the (0 1 0) Ge2PdPt surface in Pmn21, orthorhombic (5.8 Å thick film) was studied in PBEsol, where its density of states within about 0.2 eV of the Fermi level equals 0.577 states/eV per atom.